DFT results

formula  space group  system  theory  result  measured
Zn15BeGe16P32  I-4  -  DFT-r2SCAN  net magnetic moment μ 0.00 μB per atom  -
ordered Bi2Se0.5S2.5  C2/m  -  r2SCAN+rVV10  net magnetic moment μ 0.00 μB per atom  -
ordered Hf0.5Zr2.5N2  C2/m  F_{i}  DFT-r2SCAN  binding energy of a single interstitial F atom 3.60 eV; effective volume of one added fluorine atom 1.9 Å^3; F-induced change in net cell magnetic moment (one atom added) 0.00 μ_B  -
ordered ZnTe0.5Se0.5  P-4m2  Au_{Zn}  the study of a defect (r2SCAN+rVV10, against HSE06's band edges, with one trapped carrier's self-interaction removed)  defect formation energy at mid-gap under the most favorable growth conditions 0.84 eV  -
Li2ZnGeO4  Pc  start: r²SCAN  GW (G0W0 from r2SCAN)  calculated bandgap 6.19 eV  -
perovskite gadolinium orthogallate  -  Li_{i}  DFT-r2SCAN  binding energy of a single interstitial Li atom -2.44 eV; voltage on addition of one Li atom -2.44 V; effective volume of one added lithium atom 12.7 Å^3; Li-induced change in net cell magnetic moment (one atom added) 0.01 μ_B  -
Tm2RaO4  Cmcm  -  the study of doping limits (r2SCAN, against HSE06's band edges)  n-type Fermi-level limit below EC -0.01 eV; p-type doping limit above the VBM 0.68 eV  -
Zr2GeTe  P6_3/mmc  -  DFT-r2SCAN  volume 22.7 Å3/atom  -
Co5Fe4Ge  C2/m  (310) face  DFT-r2SCAN  specific surface energy 2.48 J/m2  -
ordered Mg0.5Cd0.5Se  Pna2_1  -  DFT-HSE06  net magnetic moment μ 0.00 μB per atom  -
Ni3YGe2  C2/m  -  DFT-r2SCAN  E_f -0.62 eV/atom  -
M'-yttrium orthotantalate  -  -  DFT-r2SCAN  ρ 7.52 g/cc; signed distance to the hull of all other phases (positive above) -65 meV atom⁻¹; E_coh 7.44 eV/atom  YTaO4 (M' monoclinic, P2/c): density 7.55 g/cm³ (lightly doped phosphor)
YAsTe  Pnma  (101) surface  r2SCAN+rVV10  depth of the conduction band minimum below the vacuum level in semilocal DFT 3.87 eV; IE (semilocal DFT) 4.23 eV  -
NiMgGeO4  Imma  -  r2SCAN+U  E_f -2.13 eV/atom  -
InAsS  P21/m  -  r2SCAN+rVV10  G 32 GPa; Young's modulus 82 GPa  -
WMn3O6  R-3  -  r2SCAN+U, by a search for non-collinear orders  total magnetic moment allowing for noncollinear order 0.00 μB per formula unit  -
Pd2Pt3  I4/mmm  -  DFT-r2SCAN  bulk modulus K 231 GPa  -
BaTe2  I4/mcm  start: r²SCAN, carriers: electrons  G0W0 from r2SCAN, with spin-orbit coupling where it matters, at 300 K  electron DOS effective mass (G0W0) 1.82 m_0  -
Cd2K2O3  P2_1/c  -  DD-RSH-CAM with spin-orbit coupling  calculated bandgap 3.07 eV  -
Sr5Ti2N6  C2/c  neutral N vacancy  DFT-r2SCAN  net moment change per monovacancy (ΔM_vac) 1 μ_B  -
Nb3Sb2Te5  I-43m  -  r2SCANh  net magnetic moment μ 0.00 μB per atom  -
tristrontium tungstate  P2_1/c  no spin  r2SCANh  calculated bandgap 4.43 eV  -
HgTh2  I4/mcm  (332) face  DFT-r2SCAN  specific surface energy 1.10 J/m2  -
ordered Cs0.125K1.875BiCl5  P1  -  HSEsol  calculated fundamental gap including spin–orbit effects 3.59 eV; ρ 3.62 g/cc; signed distance to the hull of all other phases (positive above) 3 meV atom⁻¹  -
wolframite-type scandium orthotantalate  P2/c  element: Li  the filling of voids (r2SCAN)  number of Li atoms inserted per formula unit 1  -
D022 titanium trialuminide  -  C_{i}  DFT-r2SCAN  binding energy of a single interstitial C atom -0.45 eV; effective volume of one added carbon atom 6.0 Å^3; C-induced change in net cell magnetic moment (one atom added) 0.00 μ_B  -
FeVTe2  P21/c  no spin  r2SCAN+rVV10  volume 21.0 Å3/atom  -
InZn2Sb5  Cm  -  r2SCAN+rVV10  net magnetic moment μ 0.00 μB per atom  -
Nd2Mo3O12  Pbcn  -  DFT-r2SCAN  E_f -2.66 eV/atom  -
Sn2Te3  R-3m  -  r2SCAN+rVV10  net magnetic moment μ 0.00 μB per atom  -
lithium silicofluoride  P321  (11-20) face  band alignment in G0W0 (on r2SCAN's bands)  IP (G0W0) 12.51 eV; depth of the G0W0 conduction band minimum below the vacuum level at the most stable surface -1.94 eV  -
ordered Mg0.2Zn0.8Te  P3m1  Au_{Mg}  the study of a defect (r2SCAN+rVV10, against HSE06's band edges, with one trapped carrier's self-interaction removed)  defect formation energy at mid-gap under the most favorable growth conditions 0.30 eV  -